| Crystal | Symmetry | Case | Functional | Remark | γ_surf [J m⁻²] |
|---|---|---|---|---|---|
| orthorhombic Mg2 Pd3 Pt1 | Cmmm, #65 | (100) slab, t_film = 6.0 Å | hybrid DFT (HSE06) | doubtful: it includes the strain energy of another functional's geometry | 1.49 |